Calculated properties

We ran DD-PBE0 on N on O's site in amorphous InGaZnO4 (at an O site originally bonded to Zn at 1.91 Å, In at 2.09 Å, In at 2.18 Å, In at 2.27 Å, Fermi level at the conduction band minimum, against ½N2 and ½O2) (remark: a learned potential made the glass; not checked against measurements, and a related check on crystals missed; a single hole may be bound too weakly; one site in one model) and found that its formation energy in charge state 0 is 4.88 eV.